## α-cristobalite SiO<sub>2</sub>(101) surface with 4.9 single silanol groups per nm², band of the symmetric Si-C stretch of CH3 bonded to Si (mixed with the symmetric Si-O stretch of O bonded to two Si; motion of the slab's own bonds; one mode per cell) at the reacting site after the step O-H* + SiMe3(NC4H8) → O-SiMe2(NC4H8)* + CH4, 1.6 nm² cell
rev-vdW-DF2 results
remark: the product may have lower forms
average length of the stretching bonds: 1.863 angstrom